silver(II) sulphate (#2), biaxial ε_∥ = +1.5%, (010) plane
functional: TM
calculated electronic band gap: 0.0 eV

Co2YGe2 (#139), biaxial ε_∥ = +1.5%, (001) plane
functional: hybrid DFT (HSE06)
remark: without LO-TO splitting
highest optical phonon frequency at Γ: 303 cm-1